## clean Al(111), recoil ejection of Al from the surface, kick 25° from the outward normal at a random open azimuth to the Al atom, which has 9 Al-Al bonds to the surface and is outermost, 0.83 nm² cell at 0 K
r2SCAN molecular dynamics results
remark: not checked against measurements
estimated outward kinetic energy of the ejected Al atom after a recoil of 5.38 eV: 0.21 eV
estimated outward kinetic energy of the ejected Al atom after a recoil of 6.813 eV: 1.60 eV